First-principles data

Compound, Theory, Density [g/cm³], Energy above competing phases [meV/atom], States at Fermi level [per eV per atom], observed
CrSi2-type NbGe2, PBEsol, 8.31, -141, 0.50, "density = 8.2 g/cm³ (CrSi2 type, x-ray density)"